Calculated properties

formula & space group & case & theory & remark & formation energy [eV atom⁻¹] \\
\hline
Cs$_2$K$_2$Mg$_4$Sb$_3$As & #107 & - & PET-MAD-S 1.6 (machine-learned potential) & - & -0.76 \\
Ge$_2$PtSe$_2$Te$_2$ & #12 & ultrathin sheet, 1-layer & rVV10 & - & -0.14 \\
barium gold germanide (BaAu$_3$Ge) & #129 & - & LDA & doubtful: it includes the strain energy of another functional's geometry & -0.50 \\
ordered Mg$_{0.2}$Zn$_{0.8}$O & #71 & - & r2SCAN & - & -1.82 \\
neodymium yttrium sulfide (NdY$_3$S$_6$) & #11 & - & SOGGA & doubtful: it includes the strain energy of another functional's geometry & -2.10 \\
Ru2Al3Ga & C2 & - & PET-OMat-S+D3(BJ) (machine-learned potential) & - & -0.62 \\
Ti-Al compound TiAl$_2$ & #59 & - & PET-OMat-S (machine-learned potential) & - & -0.21 \\
platinum nickel fluoride (PtNiF$_2$) & #166 & - & r2SCAN+rVV10 & - & -1.18 \\
Mg-Ag-In compound Mg$_2$Ag$_2$In & #127 & - & mBEEF & doubtful: it includes the strain energy of another functional's geometry & -0.25 \\
Na2CN2 & C2/m & - & HSE06 & - & -0.47 \\
hafnium zirconium tin sulfide (HfZrSn$_2$S$_8$) & #10 & - & r2SCAN+D3(BJ) & - & -1.17 \\
BaSrLaTaO$_6$ & #8 & - & HSE06 & - & -3.23 \\